Simulation summary

r2SCAN+rVV10 predicts that triclinic Ru3As2 (ruthenium arsenide) [P-1] has a net magnetization of 0.00 μB/atom.